Simulation summary

1. orthorhombic RbBeNbO4 [No. 33]: HSE06 calculated least direct gap 6.18 eV
2. trigonal Co6Ni6H5 [No. 164]: r²SCAN shear modulus 84 GPa, Young's modulus 224 GPa
3. pyroxene-type BiGaO3(010) surface: r²SCAN ionization energy 4.89 eV
4. orthorhombic LaTiO2N(100) surface [No. 33]: r²SCAN ionization energy 4.98 eV
5. tetragonal Co2NiAl2 [No. 107]: GGA-PBEsol volume 11.2 Å³/atom
6. orthorhombic ZrSi6 [No. 63]: r²SCAN density 3.18 g/cm³, energy above competing phases 34 meV/atom, cohesive energy 5.06 eV/atom, states at Fermi level 0.12 per eV per atom
7. orthorhombic Bi2Cu2O5 [No. 57]: r2SCAN+rVV10 largest atomic moment 0.59 μB, magnetisation 0.00 T, lead of parallel spins over the best other order -64 meV per magnetic atom
8. monoclinic Sr4Sb2O9 [No. 14], start: r²SCAN: G0W0 from r2SCAN least direct gap by G0W0 from r2SCAN 4.03 eV, excess of the least direct gap over the band gap by G0W0 from r2SCAN 0.12 eV